First-principles data

A substitutional nitrogen dopant in Ge (germanium) (at the measured lattice, charge 0, spin 1/2, about C3v symmetry, nucleus: Ge with 1 N at 2.12 Å and 3 Ge at 2.49 to 2.50 Å, with the most spin, mean of 3 alike) was studied in DFT-HSE06 (remark: probably depends on the cell's size; sensitive to the k-mesh; the isotropic part lacks core polarization), where its ⁷³Ge A-tensor principal component with the smallest absolute value equals -56.4 MHz, its ⁷³Ge hyperfine principal value A_2 (ordered by magnitude) equals -56.5 MHz and its largest-magnitude principal value of the ⁷³Ge hyperfine tensor equals -65.8 MHz. Within DFT-HSE06, fluorine incorporated on the oxygen sublattice in α-quartz germanium oxide (charge 0, spin 1/2, about C1 symmetry, nucleus: Ge with 3 O at 1.77 to 1.78 Å, with the most spin) (remark: this charge is never the stable one; the isotropic part lacks core polarization) is found to have a ⁷³Ge A-tensor principal component with the smallest absolute value of -733 MHz, a ⁷³Ge hyperfine principal value A_2 (ordered by magnitude) of -734 MHz and a largest-magnitude principal value of the ⁷³Ge hyperfine tensor of -792 MHz.